Calculated properties

r²SCAN gives hexagonal boron phosphide (BP) (P63mc) a heat of formation of -0.48 eV per atom. Measurements on BP (cubic, F-43m) find a formation enthalpy of -115.5 kJ/mol (298 K).

r2SCAN+rVV10 gives orthorhombic ordered In0.8Ga0.2As (Imm2) a heat of formation of -0.37 eV per atom.

HSE06 gives BaCuSi2O6 (Pc) a heat of formation of -2.60 eV per atom.

r2SCAN+rVV10 predicts that monoclinic AlYS3 (C2/c) has a heat of formation of -1.83 eV per atom.